Simulation summary

Be2SeS (P-4m2) was studied in DFT (r2SCAN), where its calculated E_g equals 3.0 eV.

monoclinic Mo₂S₃Se (P2₁/m, monoclinic) was studied in optB88-vdW, where its hole conductivity effective mass (directional harmonic mean) equals 0.837 m_0.

orthorhombic Sc₃In₂N₅ (010) (Immm, orthorhombic) (d_slab = 4.5 Å) was studied in rev-vdW-DF2 (remark: doubtful: it includes the strain energy of another functional's geometry), where its surface energy per unit area equals 1.2 J m⁻².

Within MACE-MPA-0 (machine-learned potential), tetragonal Sr₂ZrSnO₆ (P4/mmm, tetragonal) is found to have an elastic stiffness c44 of 70.91 GPa, a Poisson's ratio ν_H in the Hill approximation of 0.258, an isotropic aggregate V_P of 6.778 km/s, an aggregate shear-wave velocity V_S of 3.870 km/s and a Debye characteristic temperature from elastic data of 527.3 K.